Simulation summary

[r2SCAN+rVV10] TiN(111) with θ(O) = 1 at the next N sites and θ(H) = 1/3 on top of the O, reaction O-H* + HfCp(OMe)3 → O-Hf(C5H5)(OMe)2* + MeOH (with further changes of bonds; HfCp(OMe)3 = (cyclopentadienyl)trimethoxohafnium), 0.93 nm² supercell (remark: other bonds change too): length of the Hf-O bond created by the reaction, measured in the product = 2.35 Å
[r2SCAN+rVV10] β-Si3N4(0001) with 6.0 OH and 6.0 NH per nm², reaction O-H* + Hf(NMe2)4 → O-Hf(NMe2)3* + HNMe2 (first ligand exchange), 1.50 nm² cell: Hf-O internuclear distance across the new bond in the optimized product structure = 2.03 Å
[r2SCAN+rVV10] amorphous TiO2 with 4.1 OH per nm², reaction O-H* + HfCp2Me2 → O-Hf(C5H5)Me2* + CpH (HfCp2Me2 = bis(cyclopentadienyl)dimethylhafnium), 1.46 nm² cell (remark: one patch of a glass that a learned potential made): length of the Hf-O bond created by the reaction, measured in the product = 1.95 Å
[r2SCAN+rVV10] a-HfO₂ with a surface OH coverage of 6.7 per nm², reaction HfI4 → HfI3* + I*, 1.19 nm² supercell (remark: one patch of a glass that a learned potential made): length of the Hf-O bond created by the reaction, measured in the product = 2.01 Å, length of the I-Hf bond created by the reaction, measured in the product = 3.01 Å
[r2SCAN+rVV10] amorphous Ta2O5 with 4.7 OH per nm², reaction O-Hf(NEtMe)3* + H2O → O-Hf(NEtMe)2(OH)* + HNEtMe (co-reactant's ligand exchange; following O-H* + Hf(NEtMe)4 → O-Hf(NEtMe)3* + HNEtMe; the grafted Hf is bonded to one O and one OH of the surface), 1.27 nm² cell (remark: one patch of a glass that a learned potential made): Hf-O internuclear distance across the new bond in the optimized product structure = 1.97 Å
[r2SCAN+rVV10] OH-terminated amorphous SiO₂ (4.1 OH/nm²), reaction O-H* + HfCl4 → O-HfCl3* + HCl (first ligand exchange), 1.45 nm² surface cell (remark: one patch of a glass that a learned potential made; the reference surface relaxed to a lower form): Hf-O internuclear distance across the new bond in the optimized product structure = 2.21 Å
[r2SCAN+rVV10] a-Al₂O₃ with a surface OH coverage of 7.2 per nm², reaction HfI4 → HfI3* + I*, 1.11 nm² supercell (remark: one patch of a glass that a learned potential made; other bonds change too; the slab has a lower form): length of the Hf-O bond created by the reaction, measured in the product = 2.28 Å, length of the I-Al bond created by the reaction, measured in the product = 2.57 Å
[r2SCAN+rVV10] W native oxide, modeled as a-WO₃ with 4.1 OH/nm², reaction HfCp(NMe2)3 → Hf(C5H5)(NMe2)2* + NMe2* (HfCp(NMe2)3 = (cyclopentadienyl)tris(dimethylamido)hafnium), 1.46 nm² supercell (remark: one patch of a glass that a learned potential made): length of the Hf-O bond created by the reaction, measured in the product = 2.03 Å, length of the N-W bond created by the reaction, measured in the product = 1.97 Å
[r2SCAN+rVV10] Si0.5Ge0.5(100), with OH on each dimer's Si and H on its Ge, on alternate sides of the row, reaction O-H* + HfCl4 → O-HfCl3* + HCl (first ligand exchange), 1.22 nm² cell (remark: one random arrangement of the alloy): Hf-O internuclear distance across the new bond in the optimized product structure = 1.88 Å
[r2SCAN+rVV10] hydroxylated monoclinic ZrO2(001), with 7.5 bridging OH per nm², reaction O-H* + HfCp(NMe2)3 → O-Hf(C5H5)(NMe2)2* + HNMe2 (first ligand exchange), 1.07 nm² supercell: post-reaction bond distance R(Hf-O) of the newly formed bond = 2.24 Å